Computed values

crystal; symmetry; system; functional; remark; E_surf [J m-2]
TiCoGe2(100) surface; P4/nmm; slab thickness = 7.4 Å; optPBE-vdW; doubtful: it includes the strain energy of another functional's geometry; 1.65
Ba2Si(001) surface; Pnma; slab thickness = 14.9 Å; vdW-DF3-opt1; -; 0.55
Rh3Si; I4/mcm; (101) surface, 4.3 Å film; MACE-MPA-0 (machine-learned potential); -; 1.86
MgCu5(10-10) surface; R32; slab thickness = 6.5 Å; DFT-PBEsol; -; 1.62